Simulation summary

* M-phase (P21/c) HfO2 (001) film with 6 layers of metal ions and vacuum on both sides, 2 Sc_Hf and 1 V_O in a bare 2×1 cell of 53 Å², dopants in the first subsurface cation layer: PBEsol on r2SCAN+rVV10 geometries (remark: the same calculation in r2SCAN+rVV10 missed its lab check) segregation energy relative to the film centre, negative if favourable -0.114 eV per Sc